| Compound | Symmetry | Case | Functional | Remark | Result |
|---|---|---|---|---|---|
| HfYN2 (11-20) | R-3m | slab thickness = 9.8 Å | DFT (r2SCAN) | - | calculated bandgap energy 0.00 eV |
| RhSn4 | Ccce | - | DFT (LDA) | - | D(E) averaged from about 0.2 eV below to about 0.2 eV above E_F 0.356 states/eV per atom |
| V3WRu2 | Cmmm | (010) surface, 19.1 Å film | DFT-PBEsol | - | surface formation energy 3.17 J m-2 |
| Bi4Zr3Hf | Pmmn | Ta dopant on a Hf site, site fraction 1/4 | DFT (r2SCAN) | doubtful: it includes the strain energy of another functional's geometry | substitution energy E_sub 1.24 eV |
| Pt2Hf2S3Se5 | - | neutral antisite S on the Pt sublattice in a sheet, 36-atom host supercell | DFT (r2SCAN) | doubtful | E_vac − E_VBM 5.87 eV |
| YLa6Se8 | I4/mmm | neutral antisite Y on the La sublattice, relative to the pure elements, supercell of 30 atoms | vdW-DF | doubtful: it includes the strain energy of another functional's geometry | energy of formation 0.20 eV |
| InZnBa2 (110) | Fm-3m | slab thickness = 11.6 Å | AM05 | - | calculated bandgap energy 0.00 eV |
| CuNiCo4 (11-20) | P3m1 | slab thickness = 4.9 Å | hybrid DFT (HSE06) | doubtful: the run may have ended in a false, metastable or unconverged electronic or spin state | workfunction 4.40 eV |
| Ti2CSb (10-10) | P63/mmc | slab thickness = 8.3 Å | hybrid DFT (HSE06) | - | calculated bandgap energy 0.00 eV |
| CoV8 (110) | I4/mmm | slab thickness = 12.3 Å | MEAM (force field) | - | surface formation energy 2.58 J m-2 |
| BiCa2I | R-3m | - | DFT (r2SCAN) | - | a-axis length 4.690 angstrom; unit-cell parameter c 22.71 angstrom |
| L12 NiFe3 | - | - | DFT-PBEsol | - | D(E) averaged from about 0.2 eV below to about 0.2 eV above E_F 1.475 states/eV per atom; spin polarisation near the Fermi level 16.84 %; largest single-site spin moment (m_max) 1.860 Bohr magnetons |